Simulation summary

Formula & Space group & Case & Method & Remark & Result \\
\hline
amorphous Ga-Zn oxide (Ga:Zn = 2:1) & - & O atom (neighbours Ga at 1.87 Å (which has 4 O), Zn at 2.00 Å (5 O), Zn at 2.00 Å (3 O), Ga at 2.33 Å (5 O); H at 2.22 Å; 2.22 Å from the defect) at an O vacancy holding one H (charge -1; as H on metal; the missing O was bonded to 2 Ga and 1 Zn; nearest metals Ga at 1.3 Å, Ga at 2.0 Å, Zn at 2.1 Å, Ga at 3.1 Å and Ga at 3.3 Å) & r2SCAN ΔSCF & not checked against measurements; a learned potential made the glass; metals trap two of the electrons, and in HSE06 such forms are almost never as stable as charge +1; without the cell's charged background, about 0.2 eV higher per unit of positive charge & ΔE$_{B}$(O 1s) with respect to the pristine-film O average -0.43 eV \\
α-aluminum oxide & - & Li on the Al site, ground-state configuration in each charge state & r2SCAN meta-GGA & not checked against measurements & lowest eigenvalue of the elastic dipole tensor in charge state 0 (positive for lattice expansion) -2.6 eV; middle principal value of the elastic dipole tensor P$_{ij}$ at q = 0 (positive = expands the crystal) 7.2 eV; maximum eigenvalue of the elastic dipole tensor P$_{ij}$ for q = 0 (positive = expansive) 13.8 eV \\
layered hexagonal AlN co-doped with 8.33 cat% Ca and 8.33 cat% Ti, held flat & - & fully relaxed, single Al$_{40}$Ca$_{4}$Ti$_{4}$N$_{48}$ SQS & HSE06 on r2SCAN+rVV10 geometries & this method missed its lab check & theoretical energy band gap (counting any defect levels) 2.38 eV \\
Hf$_{0.5}$Zr$_{0.5}$O$_{2}$ (Pca2₁) doped with Ti at 6.25% of the cation sublattice & - & film constrained in plane to the (001) net of the polar phase, biaxially strained by -3%, own lowest-energy orientation, alloy modeled by one Hf$_{15}$Zr$_{15}$Ti$_{2}$O$_{64}$ SQS & HSE06 on r2SCAN+rVV10 geometries & not checked against measurements & theoretical energy band gap (counting any defect levels) 4.74 eV \\
clean ruthenium (0001) surface & - & (benzene)(1,3-cyclohexadiene)ruthenium adsorbed on a full inhibitor layer of aniline (bound by aniline → C6H6N* + ½ H2; 1.9 per nm²), lateral cell area: 1.57 nm² & r2SCAN+rVV10 & - & nearest-neighbor distance from the molecule's H to surface Ru 2.50 Å; precursor Ru height above the top non-hydrogen atom of the undisturbed layer 2.6 Å; Bader charge of the adsorbate -0.02 e \\
perovskite BaTiO3 with 2 Sn for Ti in 8 formula units & - & one quasi-random cell, stress-free, space group Cm, pseudocubic axes a ≤ b ≤ c & DFT-LDA & the same calculation in r2SCAN+rVV10 missed its lab check; the cell is polar, so this may be a frozen ferroelectric's response & soft TO mode frequency for E ∥ a 137 cm-1; soft-mode wavenumber along b 137 cm-1; soft-mode frequency along the c axis 135 cm-1; soft-mode fraction of the ionic dielectric constant along a 0.21; b-axis soft-mode contribution normalized to the b-axis ionic dielectric constant 0.21; soft-mode fraction of the ionic dielectric constant along c 0.11 \\
surface reaction CH$_{3}$N(CH$_{2}$)CH$_{2}$* + O* ⟶ CH$_{3}$N(CH)CH$_{2}$* + OH* on the Mo(110) slab & - & - & rev-vdW-DF2 & not checked against measurements & reaction energy relative to isolated adsorbed species, without coadsorbate interactions 0.73 eV \\
bare Cu(111) substrate & - & ordered monolayer of the carboxylic acid C19H38O2 (R-COOH → RCOO* + ½ H2, R = octadecyl) & rev-vdW-DF2 & not checked against measurements; a small difference, which magnifies errors & incremental reaction energy per added molecule (3.64 → 4.55 nm⁻², negative if exothermic) -2.3 eV; incremental reaction energy per added molecule (4.55 → 5.21 nm⁻², negative if exothermic) -2.2 eV \\
Hf$_{0.5}$Zr$_{0.5}$O$_{2}$ on Si(001) with an interfacial SiO$_{2}$ layer & - & Zr atom (bonded to 7 O at 1.96 to 2.42 Å; 0.3 Å into the amorphous SiO2 from the SiO2/Hf0.5Zr0.5O2 interface nearest the channel's lower face) in a stack & PBEsol ΔSCF on HSE06 geometries & atoms' shifts narrowly missed their lab check; one small model of the interface; a final state kept from drawing electrons into an empty level; includes this model's interface dipole & zirconium 3d binding energy minus its average over the interior of the amorphous Hf$_{0.5}$Zr$_{0.5}$O$_{2}$ layer 0.08 eV; initial-state (IS) term of the Zr 3d core-level shift (CLS) with the mean line inside the amorphous Hf$_{0.5}$Zr$_{0.5}$O$_{2}$ taken as zero -0.09 eV; Zr 3d final-state shift vs. the mean BE inside the a-Hf$_{0.5}$Zr$_{0.5}$O$_{2}$ layer 0.17 eV \\
pair of neutral Mg and S atoms in vacuum & - & ΔE = E$_{pair}$ − ΣE_atom, lowest electronic state identified & scalar-relativistic LDA & not checked against measurements & interaction energy ΔE$_{int}$ at 0.4 Å 928.0 eV; interaction energy ΔE$_{int}$ at 0.45 Å 713.3 eV; interaction energy ΔE$_{int}$ at 0.5 Å 534.2 eV; interaction energy ΔE$_{int}$ at 0.6 Å 298.8 eV; interaction energy ΔE$_{int}$ at 0.7 Å 175.8 eV; interaction energy ΔE$_{int}$ at 0.8 Å 109.1 eV \\
the gas-phase dissociation CuCl(SMe2) → CuCl + Me2S & - & - & ωB97M-V//ωB97X-D3(BJ) & not checked against measurements & energy required to break the bond at T = 0 K 1.70 eV \\
interstitial C near the interface of SiO2 on the polar faces of 4H-SiC & - & 2.2 Å into the amorphous SiO2 from interface 2, the C face, (000-1), of 4H-SiC against SiO2, bonded to 2 O + 1 Si at charge +2, bonded to 1 O + 2 Si at charge -2 & HSE06 hybrid DFT & one site in one model & total spin magnetisation in charge state 0 0.00 Bohr magnetons; d(C–O), shortest bond of the C atom, q = 0 1.209 Å; IAO charge of the C atom, charge state 0 -0.16 e \\
scandium trialuminide & Pm-3m, no. 221 & freestanding 3.07 nm thick membrane with (111) surface orientation, made, 13 atomic planes, ordered array of 3.5 N adatoms per nm² on the upper surface, at 300 K, current flow in the [10-1] direction, resolved by projecting onto atom-centered spheres & r2SCAN meta-GGA & - & percentage of ballistic conductance due to states more than 75% localized within 5 Å of the surface 5 % \\
alpha-quartz SiO2 & P3221 & Sn on Si's site next to interstitial Li, charge +1 & r2SCAN meta-GGA & such values missed their lab check & initial-state Si 2p core-level binding-energy shift relative to the perfect crystal (single atom 4.0 Å from the defect center, lower value of the 2 inequivalent sites at that distance) 0.97 eV; initial-state chemical shift of the silicon 2p binding energy, referenced to the perfect lattice, for the atom with the higher value of 2 distinct kinds lying 4.0 Å from the centre of the defect 1.16 eV \\
La$_{2}$B$_{3}$Cl & P-6m2, no. 187 & r²SCAN geometry & PBEsol + Boltzmann transport with a constant relaxation time & the same calculation in r2SCAN missed its lab check on Hall coefficients for a constant mean free path; the mean Hall coefficient's sign depends on the scattering that is assumed & weak-field ordinary Hall coefficient at 295 K with the magnetic field along the a axis 4.03 ×10⁻¹⁰ m³/C; ordinary Hall coefficient R$_{0}$ in the low-field limit (T = 295 K, H ∥ c, negative for electrons) 30.5 ×10⁻¹⁰ m³/C; ordinary Hall coefficient R$_{0}$ in the weak-field limit at 295 K, averaged over directions (negative for electron-like carriers) 12.8 ×10⁻¹⁰ m³/C \\
antipolar orthorhombic (Pbca) ZrO2 with Y on 6.25% of the cation sites and compensating vacancies on 1.56% of the O sites & - & clamped to the polar phase's (111) plane at -3% biaxial strain, in its own lowest orientation, one quasi-random Zr30Y2O63 cell & DFT-LDA & not checked against measurements & minimum pseudocubic lattice parameter 4.953 Å; second-longest pseudocubic lattice parameter 5.007 Å; longest cell edge in the pseudocubic setting 5.160 Å \\